{"compound": "monoclinic Sr2Mg2ZnAu3In4", "space_group": "Cm", "method": "DFT (PBEsol)", "density of states within about 0.4 eV of the Fermi level [states/eV per atom]": 0.389}
{"compound": "SrCa3Ru2Ga2", "space_group": "Cm", "system": "+1.12% shear strain between [010] and [100]", "method": "HSE06 hybrid DFT", "density of states within about 0.4 eV of the Fermi level [states/eV per atom]": 0.551, "energy relative to the unstrained cell [meV/atom]": 0.176, "shear stress [GPa]": 0.176}
{"compound": "LaWO4", "space_group": "C2/c", "system": "+1% biaxial strain in the (010) plane", "method": "rMS-RPBEl", "density of states within about 0.4 eV of the Fermi level [states/eV per atom]": 0.453}
{"compound": "cubic silicon (Si)", "space_group": "Pm-3m", "system": "initial space group R-3m", "method": "DFT-LDA", "density of states within about 0.4 eV of the Fermi level [states/eV per atom]": 0.436, "energy relative to the Pm-3m structure [meV/atom]": 3.49}
{"compound": "Mg2Pt9Ru", "space_group": "P4/mmm", "method": "DFT (PBEsol)", "density of states within about 0.4 eV of the Fermi level [states/eV per atom]": 0.961, "shear modulus (Hill average) [GPa]": 99.68, "Young's modulus (Hill average) [GPa]": 262.3, "elastic constant C11 [GPa]": 338.3, "elastic constant C12 [GPa]": 189.6, "elastic constant C13 [GPa]": 186.5}
{"compound": "monoclinic Pd8SbP2", "space_group": "C2/m", "method": "HSE06 hybrid DFT", "density of states within about 0.4 eV of the Fermi level [states/eV per atom]": 0.291}
{"compound": "orthorhombic LuCoAl4", "space_group": "Cmcm", "method": "DFT-LDA", "density of states within about 0.4 eV of the Fermi level [states/eV per atom]": 0.381}
{"compound": "orthorhombic URh2Si2", "space_group": "Fmmm", "system": "(110) in-plane biaxial strain of +0.75%", "expt.": "unstrained URh2Si2 (ThCr2Si2 type, I4/mmm): ordered moment = 1.95 μB (for U)", "method": "HSE06 hybrid DFT", "density of states within about 0.4 eV of the Fermi level [states/eV per atom]": 0.335, "largest spin moment on one atom [μB]": 2.092}
{"compound": "Co10NiPtAl4", "space_group": "Imm2", "method": "WC", "density of states within about 0.4 eV of the Fermi level [states/eV per atom]": 1.196, "spin polarisation near the Fermi level [%]": -63.70, "largest spin moment on one atom [μB]": 1.313}
{"compound": "In4Ga2N3As3", "space_group": "P3m1", "method": "LAK", "density of states within about 0.4 eV of the Fermi level [states/eV per atom]": 0.108}
{"compound": "Ga4As3Bi", "space_group": "Amm2", "system": "Imm2 order", "method": "DFT (PBEsol)", "density of states within about 0.4 eV of the Fermi level [states/eV per atom]": 0.061, "energy relative to the Amm2 order [meV/atom]": 0.000}
{"compound": "cubic Mn4Fe7RhSi4", "space_group": "P-43m", "method": "DFT (PBEsol)", "density of states within about 0.4 eV of the Fermi level [states/eV per atom]": 0.805, "spin polarisation near the Fermi level [%]": 83.09, "largest spin moment on one atom [μB]": 2.484}
{"compound": "orthorhombic HfNb2MoS8", "space_group": "Imm2", "method": "r2SCAN+D3(BJ)", "density of states within about 0.4 eV of the Fermi level [states/eV per atom]": 0.597}
{"compound": "PtFe6Ni7", "space_group": "P4/mmm", "system": "at 1.5 GPa", "method": "r2SCAN meta-GGA", "density of states within about 0.4 eV of the Fermi level [states/eV per atom]": 0.732, "spin polarisation near the Fermi level [%]": -56.97, "largest spin moment on one atom [μB]": 2.964}
{"compound": "cubic Nb15Sn", "space_group": "Pm-3m", "method": "OFR2", "density of states within about 0.4 eV of the Fermi level [states/eV per atom]": 1.163}
{"compound": "orthorhombic In5AlP3Sb3", "space_group": "Amm2", "system": "+1.6% uniaxial deformation along [010]", "method": "r2SCAN meta-GGA", "density of states within about 0.4 eV of the Fermi level [states/eV per atom]": 0.344, "energy relative to the unstrained cell [meV/atom]": 2.175, "uniaxial stress, positive in tension [GPa]": 1.717}